Simulation summary

PBE0-D3(BJ)/SMD//B3LYP-D4 predicts that the aqueous cleavage of the Si-H bond of Si(OH)-H on an edge of a ten-atom cage cut from silicon and capped with H, as on a (100) face (a cluster model of silicon) by HF with H3O⁺ (associative reaction path, 1 M etchant as a preformed complex, 3 added explicit waters) (remark: this method missed its lab check; the change with temperature is unreliable) has a log10 of the per-bond transition state theory rate in s⁻¹ at 80 °C with 1 M preformed etchant complex of 1.0. ωB97M-V/C-PCM//B3LYP-D4 gives Si-Ge bond breaking by HF(aq) in SiGe modeled as a Si(GeH3)(OH)2-GeH3 cluster (without additional explicit water molecules, etchant 1 mol L⁻¹, direct path (no adduct)) (remark: this method missed its lab check; the change with temperature is unreliable; ωB97M-V's barriers for Ge and SiGe are far above those from measured etch rates) a log10 of the pseudo-first-order Eyring rate constant per bond in s⁻¹ at 80 °C and 1 mol/L etchant of -12.3. r2SCAN-D4/SMD//B3LYP-D4 predicts that Si-O bond cleavage in Si(OH)3-OH by HF in aqueous solution (microsolvated by 4 extra waters, 1 mol/L etchant, associative route) (remark: this method missed its lab check; the change with temperature is unreliable) has a log10 of the pseudo-first-order Eyring rate constant per bond in s⁻¹ at 80 °C and 1 mol/L etchant of 3.6. r2SCAN-D4/SMD//B3LYP-D4 predicts that the aqueous cleavage of the In-O bond of [In(OH)3-OSi(OH)3]⁻ (a cluster model of a silicate of In) by HF2⁻ (3 further explicit waters, etchant at 1 mol/L, a path on which the metal first binds the new group) (remark: this method missed its lab check; the change with temperature is unreliable; continuum solvation is poor at so high a charge; the metal has fewer neighbors than in many solids, so may react far more easily than its film; the metal may hold too few waters; ωB97M-V's barriers on metals are below measured ones; forms with a further bridge, which can be much lower, were left out) has a log10 of the pseudo-first-order Eyring rate constant per bond in s⁻¹ at 80 °C and 1 mol/L etchant of 9.8. DLPNO-CCSD(T)/CBS//B3LYP-D4 plus ωB97M-V/SMD solvation gives neutral aqueous hydrolysis of SiF3–OSiH3 (a cluster mimicking SiO2) at the Si–O bond (associative route in pure H₂O, 4 explicit waters in addition to the reactants) (remark: this method missed its lab check; the change with temperature is unreliable) a log10 of the Eyring rate constant per bond (s⁻¹) in pure water at 80 °C of 5.4 and a log10 of the Eyring rate constant per bond (s⁻¹) in pure water at 160 °C of 5.3. LC-ωPBE-D3(BJ)/SMD//B3LYP-D4 predicts that ring SiF2O(SiH2O) (cluster model of strained SiO2), Si-O bond of SiF2-O, hydrolysis in water assisted by H3PO4 (microsolvated by 3 extra waters, 1 mol/L etchant, associative route) (remark: this method missed its lab check; the change with temperature is unreliable; rough, as its top isn't a saddle) has a log10 of the pseudo-first-order Eyring rate constant per bond in s⁻¹ at 80 °C and 1 mol/L etchant of 7.2 and a log10 of the pseudo-first-order Eyring rate constant per bond in s⁻¹ at 160 °C and 1 mol/L etchant of 6.7. r2SCAN-D4/SMD//B3LYP-D4 gives the aqueous cleavage of the Si-O bond of Si(OH)3-OAs(OH)2 (a cluster model of arsenic-doped oxide) by F⁻ with NH4⁺ (associative reaction path, 1 M etchant as a preformed complex, 3 added explicit waters) (remark: this method missed its lab check; the change with temperature is unreliable) a log10 of the per-bond transition state theory rate in s⁻¹ at 80 °C with 1 M preformed etchant complex of 5.7. ωB97M-V/C-PCM//B3LYP-D4 gives Si–Si bond cleavage in the silicon cluster model SiH3-SiH3 by HF in water (microsolvated by 2 extra waters, 1 mol/L etchant, associative route) (remark: this method missed its lab check; the change with temperature is unreliable) a log10 of the pseudo-first-order Eyring rate constant per bond in s⁻¹ at 80 °C and 1 mol/L etchant of -8.7. PBE0-D3(BJ)/SMD//B3LYP-D4 predicts that bond-breaking attack by aqueous OH⁻, with N(CH3)4⁺ present, on the Si–C bond of the low-k SiOCH model cluster Si(OH)F2–CH3 (associative reaction path, 1 M etchant as a preformed complex, 3 added explicit waters) (remark: this method missed its lab check; the change with temperature is unreliable) has a log10 of the per-bond transition state theory rate in s⁻¹ at 80 °C with 1 M preformed etchant complex of -7.9. ωB97M-V/C-PCM//B3LYP-D4 gives the reaction of the HF2⁻ anion with SiF3–OSiH3 (model compound for SiO2) that cleaves the Si–O linkage in water (without additional explicit water molecules, etchant 1 mol L⁻¹, associative route) (remark: this method missed its lab check; the change with temperature is unreliable; with so few waters the barrier may be far off) a log10 of the pseudo-first-order Eyring rate constant per bond in s⁻¹ at 80 °C and 1 mol/L etchant of 3.5. r2SCAN-D4/SMD//B3LYP-D4 predicts that Cd-Te bond breaking by HCl(aq) in CdTe modeled as a Cd(OH)(H2O)2-TeH cluster (extra explicit H2O: 3, etchant: 1 mol/L, preassociated, pathway: metal binds incoming ligand first) (remark: this method missed its lab check; the change with temperature is unreliable; the metal has fewer neighbors than in many solids, so may react far more easily than its film; the metal may hold too few waters; ωB97M-V's barriers on metals are below measured ones) has a log10 of the per-bond transition state theory rate in s⁻¹ at 80 °C with 1 M preformed etchant complex of 4.0. r2SCAN-D4/SMD//B3LYP-D4 predicts that Cd-Se bond breaking by HCl(aq) in CdSe modeled as a Cd(OH)(H2O)2-SeH cluster (extra explicit H2O: 3, etchant: 1 mol/L, preassociated, pathway: metal binds incoming ligand first) (remark: this method missed its lab check; the change with temperature is unreliable; the metal has fewer neighbors than in many solids, so may react far more easily than its film; the metal may hold too few waters; ωB97M-V's barriers on metals are below measured ones) has a log10 of the per-bond transition state theory rate in s⁻¹ at 80 °C with 1 M preformed etchant complex of 5.5. ωB97M-V/C-PCM//B3LYP-D4 predicts that the aqueous cleavage of the Ga-N bond of GaCl2(H2O)-NH2 (a cluster model of GaN) by HCl (3 further explicit waters, etchant at 1 mol/L, its parts already together, a path on which the metal first binds the new group) (remark: this method missed its lab check; the change with temperature is unreliable; the metal has fewer neighbors than in many solids, so may react far more easily than its film; the metal may hold too few waters; ωB97M-V's barriers on metals are below measured ones) has a log10 of the per-bond transition state theory rate in s⁻¹ at 80 °C with 1 M preformed etchant complex of 6.8. PBE0-D3(BJ)/SMD//B3LYP-D4 predicts that the cleavage by H3PO4 in water of the Si-O bond linking SiH(CH3)2 and OSiH3 in a cluster model of a silylated oxide or low-k film (1 M etchant, +3 explicit H2O, direct reaction, no adduct formed) (remark: this method missed its lab check; the change with temperature is unreliable) has a log10 of the pseudo-first-order Eyring rate constant per bond in s⁻¹ at 80 °C and 1 mol/L etchant of -1.8 and a log10 of the pseudo-first-order Eyring rate constant per bond in s⁻¹ at 160 °C and 1 mol/L etchant of -0.8. ωB97M-V/C-PCM//B3LYP-D4 predicts that Ge–Si bond oxidation by peracetic acid in water (GeH(SiH3)2–SiH3 cluster model of SiGe) (one-step oxidation, [etchant] = 1 M, 3 extra explicit H2O) (remark: this method missed its lab check; the change with temperature is unreliable; ωB97M-V's barriers for Ge and SiGe are far above those from measured etch rates) has a log10 of the pseudo-first-order Eyring rate constant per bond in s⁻¹ at 80 °C and 1 mol/L etchant of -6.6. DLPNO-CCSD(T)/CBS//B3LYP-D4 plus ωB97M-V/SMD solvation gives In-P bond oxidation in an aqueous medium with H2O2 as the oxidizing agent (InP represented by an In(OH)2(H2O)-PH2 cluster) (1 M etchant solution, multistep oxidation mechanism, no additional H₂O modeled explicitly) (remark: this method missed its lab check; the change with temperature is unreliable; B3LYP-D4 and ωB97M-V disagree, so the saddle may be misplaced; the metal has fewer neighbors than in many solids, so may react far more easily than its film; the metal may hold too few waters; ωB97M-V's barriers on metals are below measured ones) a log10 of the pseudo-first-order Eyring rate constant per bond in s⁻¹ at 80 °C and 1 mol/L etchant of -5.3. PBE0-D3(BJ)/SMD//B3LYP-D4 gives Ge–Si bond oxidation by peracetic acid in water (Ge(OH)2F–SiH3 cluster model of SiGe) (explicit solvation by 3 extra waters, 1 molar etchant, oxidation in more than one elementary step) (remark: this method missed its lab check; the change with temperature is unreliable; ωB97M-V's barriers for Ge and SiGe are far above those from measured etch rates) a log10 of the pseudo-first-order Eyring rate constant per bond in s⁻¹ at 80 °C and 1 mol/L etchant of 2.2. ωB97M-V/C-PCM//B3LYP-D4 predicts that the reaction of the OH⁻ anion with AlF2(H2O)–NHAl(OH)2(H2O) (model compound for AlN) that cleaves the Al–N linkage in water (hydrolysis reaction, 3 additional explicit waters, etchant concentration 1 mol/L) (remark: this method missed its lab check; the change with temperature is unreliable; the metal has fewer neighbors than in many solids, so may react far more easily than its film; the metal may hold too few waters; ωB97M-V's barriers on metals are below measured ones; forms with a further bridge, which can be much lower, were left out) has a log10 of the pseudo-first-order Eyring rate constant per bond in s⁻¹ at 80 °C and 1 mol/L etchant of 9.0. ωB97M-V/C-PCM//B3LYP-D4 gives the aqueous cleavage of the Si-O bond of Si(GeH3)3-OH (a cluster model of SiGe) by H3PO4 (3 further explicit waters, etchant at 1 mol/L, direct path with no adduct) (remark: this method missed its lab check; the change with temperature is unreliable) a log10 of the pseudo-first-order Eyring rate constant per bond in s⁻¹ at 80 °C and 1 mol/L etchant of 0.3 and a log10 of the pseudo-first-order Eyring rate constant per bond in s⁻¹ at 160 °C and 1 mol/L etchant of 0.6. ωB97M-V/C-PCM//B3LYP-D4 predicts that the aqueous cleavage of the Sc-O bond of Sc(OH)2(H2O)-OSi(OH)3 (a cluster model of a silicate of Sc) by water (3 further explicit waters, in pure water, hydrolysis) (remark: this method missed its lab check; the change with temperature is unreliable; the metal has fewer neighbors than in many solids, so may react far more easily than its film; the metal may hold too few waters; ωB97M-V's barriers on metals are below measured ones; forms with a further bridge, which can be much lower, were left out) has a log10 of the Eyring rate constant per bond (s⁻¹) in pure water at 80 °C of 4.4 and a log10 of the Eyring rate constant per bond (s⁻¹) in pure water at 160 °C of 5.6. LC-ωPBE-D3(BJ)/SMD//B3LYP-D4 predicts that the aqueous cleavage of the Ge-N bond of GeF3-NHGe(OH)3 (a cluster model of the oxidised surface of a nitride of Ge) by H2O2 (keeping its O-O bond) (3 further explicit waters, etchant at 1 mol/L, associative path) (remark: this method missed its lab check; the change with temperature is unreliable; rough, as its top isn't a saddle) has a log10 of the pseudo-first-order Eyring rate constant per bond in s⁻¹ at 80 °C and 1 mol/L etchant of 4.8. DLPNO-CCSD(T)/CBS//B3LYP-D4 plus ωB97M-V/SMD solvation predicts that OH⁻-induced Si–Si cleavage of SiH2F-SiH3 in water (cluster model for Si) (microsolvated by 3 extra waters, 1 mol/L etchant, associative route) (remark: this method missed its lab check; the change with temperature is unreliable; rough, as its top isn't a saddle) has a log10 of the pseudo-first-order Eyring rate constant per bond in s⁻¹ at 80 °C and 1 mol/L etchant of 6.5. PBE0-D3(BJ)/SMD//B3LYP-D4 gives In–O bond cleavage in the indium silicate cluster model In(OH)2(H2O)–OSi(OH)3 by HF with H3O⁺ in aqueous solution (extra explicit H2O: 3, etchant: 1 mol/L, preassociated, pathway: metal binds incoming ligand first) (remark: this method missed its lab check; the change with temperature is unreliable; the metal has fewer neighbors than in many solids, so may react far more easily than its film; the metal may hold too few waters; ωB97M-V's barriers on metals are below measured ones; forms with a further bridge, which can be much lower, were left out) a log10 of the per-bond transition state theory rate in s⁻¹ at 80 °C with 1 M preformed etchant complex of 5.9. PBE0-D3(BJ)/SMD//B3LYP-D4 gives aqueous-phase Ti–O bond scission by HF + H3O⁺ in the TiO2 model cluster Ti(OH)3-OTi(OH)3 (extra explicit H2O: 3, etchant: 1 mol/L, preassociated, pathway: metal binds incoming ligand first) (remark: this method missed its lab check; the change with temperature is unreliable; rough, as its top isn't a saddle; the metal has fewer neighbors than in many solids, so may react far more easily than its film; the metal may hold too few waters; ωB97M-V's barriers on metals are below measured ones; forms with a further bridge, which can be much lower, were left out) a log10 of the per-bond transition state theory rate in s⁻¹ at 80 °C with 1 M preformed etchant complex of 4.7. r2SCAN-D4/SMD//B3LYP-D4 gives Sc-O bond breaking by HF(aq) in Sc2O3 modeled as a Sc(OH)2(H2O)-OSc(OH)2(H2O) cluster (with 3 extra explicit water molecules and 1 M etchant, route where the new group first attaches to the metal) (remark: this method missed its lab check; the change with temperature is unreliable; the metal has fewer neighbors than in many solids, so may react far more easily than its film; the metal may hold too few waters; ωB97M-V's barriers on metals are below measured ones; forms with a further bridge, which can be much lower, were left out) a log10 of the pseudo-first-order Eyring rate constant per bond in s⁻¹ at 80 °C and 1 mol/L etchant of 7.6. LC-ωPBE-D3(BJ)/SMD//B3LYP-D4 gives Si–Si bond breaking by HF attack on SiH(SiH3)2-SiH3 in water (cluster model for Si) (without additional explicit water molecules, etchant 1 mol L⁻¹, direct path (no adduct)) (remark: this method missed its lab check; the change with temperature is unreliable) a log10 of the pseudo-first-order Eyring rate constant per bond in s⁻¹ at 80 °C and 1 mol/L etchant of -16.4. LC-ωPBE-D3(BJ)/SMD//B3LYP-D4 gives the aqueous cleavage of the Si-N bond of Si(OH)3-NH2 (a cluster model of silicon nitride) by water (helped by H3PO4) (3 further explicit waters, etchant at 1 mol/L, associative path) (remark: this method missed its lab check; the change with temperature is unreliable; another of the molecules may react from a side branch more easily; ωB97M-V's Si-N barriers are far below those from measured etch rates) a log10 of the pseudo-first-order Eyring rate constant per bond in s⁻¹ at 80 °C and 1 mol/L etchant of 7.8 and a log10 of the pseudo-first-order Eyring rate constant per bond in s⁻¹ at 160 °C and 1 mol/L etchant of 6.9. ωB97M-V/C-PCM//B3LYP-D4 predicts that the aqueous HF + H3O⁺ etch step on an oxidized Hf nitride surface (cluster HfF3-NHHf(OH)3, Hf-N bond broken) (extra explicit H2O: 3, etchant: 1 mol/L, preassociated, pathway: metal binds incoming ligand first) (remark: this method missed its lab check; the change with temperature is unreliable; the metal has fewer neighbors than in many solids, so may react far more easily than its film; the metal may hold too few waters; ωB97M-V's barriers on metals are below measured ones; forms with a further bridge, which can be much lower, were left out) has a log10 of the per-bond transition state theory rate in s⁻¹ at 80 °C with 1 M preformed etchant complex of 7.1. PBE0-D3(BJ)/SMD//B3LYP-D4 gives Si-H bond oxidation by H2O2 in aqueous solution (Si cluster model SiH(SiH3)F-H) (explicit solvation by 3 extra waters, 1 molar etchant, oxidation in more than one elementary step) (remark: this method missed its lab check; the change with temperature is unreliable) a log10 of the pseudo-first-order Eyring rate constant per bond in s⁻¹ at 80 °C and 1 mol/L etchant of -2.1. r2SCAN-D4/SMD//B3LYP-D4 gives the aqueous cleavage of the Ge-O bond of Ge(OH)3-OGe(OH)3 (a cluster model of GeO2) by F⁻ (4 further explicit waters, etchant at 1 mol/L, associative path) (remark: this method missed its lab check; the change with temperature is unreliable) a log10 of the pseudo-first-order Eyring rate constant per bond in s⁻¹ at 80 °C and 1 mol/L etchant of 5.5. ωB97M-V/C-PCM//B3LYP-D4 predicts that the aqueous oxidation of the Ge-Ge bond of Ge(OGeH3)3-GeH3 (a cluster model of germanium under its native oxide) by peracetic acid (explicit solvation by 3 extra waters, 1 molar etchant, oxidation in more than one elementary step) (remark: this method missed its lab check; the change with temperature is unreliable; B3LYP-D4 and ωB97M-V disagree, so the saddle may be misplaced; ωB97M-V's barriers for Ge and SiGe are far above those from measured etch rates) has a log10 of the pseudo-first-order Eyring rate constant per bond in s⁻¹ at 80 °C and 1 mol/L etchant of -6.5. PBE0-D3(BJ)/SMD//B3LYP-D4 gives Si-Ge bond breaking by F⁻(aq) in SiGe modeled as a Si(GeH3)(OH)F-GeH3 cluster (microsolvated by 3 extra waters, 1 mol/L etchant, associative route) (remark: this method missed its lab check; the change with temperature is unreliable; ωB97M-V's barriers for Ge and SiGe are far above those from measured etch rates) a log10 of the pseudo-first-order Eyring rate constant per bond in s⁻¹ at 80 °C and 1 mol/L etchant of 6.3.